CaSc2Au3 (P4/mmm, no. 123) | TM | DOS within ~0.2 eV of EF 0.679 states/eV per atom
CaZnSi (C2/m, no. 12), constrained to the CaZnAl lattice | optB88-vdW | DOS within ~0.2 eV of EF 0.305 states/eV per atom
ScTi2Si2 (P4/mbm, no. 127) | LDA | DOS within ~0.2 eV of EF 1.000 states/eV per atom
TiCrRu5Ir (Amm2, no. 38), pressure: 16 GPa | HSE06 | DOS within ~0.2 eV of EF 0.656 states/eV per atom
YZn3Al2 (P6/mmm, no. 191) | PBEsol | DOS within ~0.2 eV of EF 0.492 states/eV per atom | Hill-averaged shear modulus GH 46.07 GPa | Hill-averaged Young's modulus 116.5 GPa | C11 140.3 GPa | C12 49.46 GPa | C13 49.27 GPa
ScNb2Si (P4/mmm) | PBEsol | DOS within ~0.2 eV of EF 0.815 states/eV per atom | direction-averaged Drude plasma frequency 4.671 eV | unscreened plasma energy in the basal plane 5.129 eV | ωp ∥ c 3.586 eV | bulk resistivity × MFP, directional mean 10.10 10⁻¹⁶ Ω m² | basal-plane ρλ 8.452 10⁻¹⁶ Ω m²
La2Cd4Zn2GaSn (C222, no. 21), constrained to the La2Au4Zn2GaSn lattice | LAK | DOS within ~0.2 eV of EF 0.316 states/eV per atom
Mg3TaPd4 (P4/mmm, no. 123) | HSEsol | DOS within ~0.2 eV of EF 0.344 states/eV per atom
PdNiGeSi (Pmc21, no. 26) | r2SCAN | DOS within ~0.2 eV of EF 0.271 states/eV per atom
BaAg2SnO4 (I222, no. 23) | PBEsol+D3(BJ) | DOS within ~0.2 eV of EF 0.052 states/eV per atom
AgIr7 (P4/mmm, no. 123), biaxially strained by -0.5% in the (110) plane | r2SCAN | DOS within ~0.2 eV of EF 0.842 states/eV per atom | strain energy 1.163 meV per atom | mean in-plane stress (negative in compression) -2.623 GPa
Sc2ZrPt3 (Immm, no. 71) | AM05 | DOS within ~0.2 eV of EF 0.532 states/eV per atom
ScRhPdCu (Pmmm, no. 47) | rev-vdW-DF2 | DOS within ~0.2 eV of EF 0.582 states/eV per atom | average band velocity magnitude at EF 3.979 10⁵ m/s
MoRu5 (P-62m, no. 189) | MS0 | DOS within ~0.2 eV of EF 0.753 states/eV per atom
In2Te (Cmcm), +2% biaxial strain in the (100) plane | PBEsol | DOS within ~0.2 eV of EF 0.412 states/eV per atom | strain energy 3.771 meV per atom | mean in-plane stress (negative in compression) 1.055 GPa
In4NP2Sb (P-4m2, no. 115) | HSE06 | DOS within ~0.2 eV of EF 0.079 states/eV per atom | Hill-averaged shear modulus GH 32.15 GPa | Hill-averaged Young's modulus 83.89 GPa | C11 125.9 GPa | C12 39.62 GPa | C13 56.60 GPa
Ca3Pt4Zn (I4/mmm) | r2SCAN | DOS within ~0.2 eV of EF 0.307 states/eV per atom
Zr2VB4 (Immm, no. 71), biaxially strained by +1.2% in the (001) plane | r2SCAN+rVV10 | DOS within ~0.2 eV of EF 0.443 states/eV per atom | strain energy 3.776 meV per atom | mean in-plane stress (negative in compression) 4.683 GPa
CsRhF6 (R-3, no. 148) | LDA | DOS within ~0.2 eV of EF 0.904 states/eV per atom | near-EF spin polarization -99.96 % | largest on-site spin moment 1.182 μB
TaPd2Cu (I4/mmm, no. 139) | rev-vdW-DF2 | DOS within ~0.2 eV of EF 0.529 states/eV per atom | average band velocity magnitude at EF 2.701 10⁵ m/s
ordered YP0.25Sb0.75 (Cmmm, no. 65) | PBEsol+SOC | DOS within ~0.2 eV of EF 0.157 states/eV per atom
CaCuSi3 (I4mm) | r2SCAN | DOS within ~0.2 eV of EF 0.187 states/eV per atom | direction-averaged Drude plasma frequency 5.760 eV | unscreened plasma energy in the basal plane 6.792 eV | ωp ∥ c 2.694 eV | bulk resistivity × MFP, directional mean 17.41 10⁻¹⁶ Ω m² | basal-plane ρλ 13.02 10⁻¹⁶ Ω m²
Ir3Ga (Cmmm, no. 65) | r2SCAN+SOC | DOS within ~0.2 eV of EF 0.682 states/eV per atom | average band velocity magnitude at EF 4.534 10⁵ m/s
InGe2Te3 (P-3m1, no. 164), constrained to the InSn2Te3 lattice | r2SCAN | DOS within ~0.2 eV of EF 0.421 states/eV per atom | direction-averaged Drude plasma frequency 3.734 eV | unscreened plasma energy in the basal plane 3.613 eV | ωp ∥ c 3.965 eV | bulk resistivity × MFP, directional mean 23.04 10⁻¹⁶ Ω m² | basal-plane ρλ 24.42 10⁻¹⁶ Ω m²